Task: estimate the the study of adsorption in HSE06+D4 (starting from r2SCAN+D4's structures) result for the GeSb₄Se₇ (0001) surface (P3̄m1, trigonal).
Answer: adsorption energy of CO by HSE06+D4 -0.20 eV

Q: What does the study of adsorption in HSE06+D4 (starting from r2SCAN's structures) give for the CuLaBaS₃ (101) surface (Pnma, orthorhombic)?
A: The adsorption energy of CO by HSE06+D4 is -0.65 eV.

Q: What does the study of adsorption in HSE06+D4 (starting from r2SCAN+rVV10's structures) give for the tetradymite-type Bi₂Te₂Se (0001) surface (R3̄m, rhombohedral)?
A: The adsorption energy of CO by HSE06+D4 is -0.10 eV.

Task: estimate the the study of adsorption in HSE06+D4 (starting from r2SCAN's structures) result for the Ir₂NaSi₂ (100) surface (I4/mmm, tetragonal).
Answer: adsorption energy of CO by HSE06+D4 -2.555 eV